Computed values

## Au3Sn2Ge2 (C2/m), (110) face, 11.3 Å film
r²SCAN results
work function Φ: 4.48 eV

## Rh5AgIn4 (P4/mmm), (101) face, 6.2 Å film
r2SCAN+D3(BJ)-ATM results
work function Φ: 4.00 eV

## ScHfAg (Pnma), (001) face, 12.0 Å film
r²SCAN results
work function Φ: 3.77 eV

## ScAg2Zn (P4mm), (110) face, 7.0 Å film
N12 results
work function Φ: 3.49 eV

## AgCu5Zn4 (P4/mmm), (101) surface, 11.4 Å film
LDA results
work function Φ: 4.52 eV

## FeCo5Al4 (P4/mmm), (110) surface, 4.0 Å film
PBEsol results
work function Φ: 4.76 eV

## Ca2LaIr (Pnma), (010) face, 9.6 Å film
HSE06 results
work function Φ: 2.58 eV

## Pt2Cu (Cmcm), (010) face, 11.5 Å film
LDA results
work function Φ: 5.74 eV

## MgSc2B6, (10-10) film, about 14 Å thick ({11-20} on the underlying hexagonal axes), with Y for the outermost Sc
PBEsol results
work function Φ: 2.94 eV

## BaMg2Si2 (I4/mmm), (100) face, 11.5 Å film
HSEsol results
work function Φ: 3.22 eV

## Ru2Co5, slab model of the (0001) surface, about 14 Å thick ({111} on the underlying cubic axes), with Cu for the outermost Ru
PBEsol results
work function Φ: 4.87 eV

## Ti5Ru (P4/mmm), (110) face, 8.5 Å film
MS1 results
work function Φ: 4.06 eV

## LuLaO2 (R-3m), (11-20) face, 6.7 Å film
r²SCAN results
work function Φ: 2.87 eV

## EuHgPb (P63mc), (10-10) surface, 8.6 Å film
PBEsol results
work function Φ: 4.15 eV

## V2Ru3Ge2 (R3m), (11-20) face, 10.4 Å film
PBEsol results
work function Φ: 4.60 eV

## Nb3W4Mo4 (C2/m), (100) face, 14.3 Å film
r2SCAN+D3(BJ) results
work function Φ: 4.32 eV

## Hf3Ti2Se8Te2, Sb substituting for Se (site 1 of 8) in a sheet, 1 in 16
r²SCAN results
work function Φ: 5.45 eV

## β-Nb2C (P-31m), (11-20) face, 8.1 Å film
HSE06 results
work function Φ: 3.21 eV

## BaMgAuGa2 (Imm2), (100) face, 6.7 Å film
HISS+SOC results
work function Φ: 3.14 eV

## CaPd4Ge2 (P42/mnm), (001) face, 7.7 Å film
HSE06 results
work function Φ: 3.97 eV

## MgScPt, (001) film, about 8 Å thick (on the ordered crystal's own axes), with Hf for the outermost Sc
PBEsol results
work function Φ: 3.92 eV

## CaMgZn2Al (I-4m2), (100) face, 12.6 Å film
PBEsol results
work function Φ: 3.69 eV

## Mg4Ag3Ge (R-3m), (11-20) face, 7.0 Å film
r²SCAN results
work function Φ: 3.92 eV

## LaZr2Ga2 (I4/mmm), (100) face, 8.5 Å film
PBEsol results
work function Φ: 3.43 eV